Calculated properties

Mg2LiNi (P4/mmm) / rMS-RPBEl / density of states within about 0.2 eV of the Fermi level: 0.595 states/eV per atom
CuZrSe2 (P-3m1), same cell size and shape as LiZrSe2 / HISS / density of states within about 0.2 eV of the Fermi level: 0.323 states/eV per atom / mean Fermi velocity: 6.402 10⁵ m/s